formula; theory; remark; result
W/Mo(2 ML)/W(110) with the overlayer pseudomorphic, single adatom; r²SCAN+rVV10; "not checked against measurements; the added element's arrangement is assumed"; hopping diffusion barrier in the easiest direction 0.741 eV
a single Rh adatom on Rh(111) with Bi in a quarter of its top layer; RPBE; "not checked against measurements; the added element's arrangement is assumed"; "hopping diffusion barrier in the easiest direction 0.529 eV; barrier for exchange with a surface atom 0.575 eV"
isolated Cu adatom on a pseudomorphic Ir monolayer on Ru(0001); DFT-PBEsol; "not checked against measurements; the added element's arrangement is assumed"; hopping diffusion barrier in the easiest direction 0.136 eV
single Cu adatom on Cr-substituted Mo(110) (Cr in 1/4 of the top layer); r²SCAN+rVV10; "not checked against measurements; the added element's arrangement is assumed"; hopping diffusion barrier in the easiest direction 0.317 eV